DFT results

When CNC(CH₃)NC on Ru(101̄5) is calculated with rev-vdW-DF2, the shortest bond from adsorbate C to surface Ru is 2.03 Å, the shortest bond from adsorbate N to surface Ru is 2.43 Å, the longest C-N bond length within the adsorbate is 1.42 Å, the C-C bond length within the adsorbate is 1.50 Å and the C-H bond length within the adsorbate is 1.10 Å.